GaAl₂P₂N in I-4m2 by PBEsol => transverse wave speed c_T in a polycrystalline solid 4.156 km/s, θ_D from elastic constants 543.0 K
Ta₃NbP₄ in C2 by PBE => transverse wave speed c_T in a polycrystalline solid 3.522 km/s, θ_D from elastic constants 462.5 K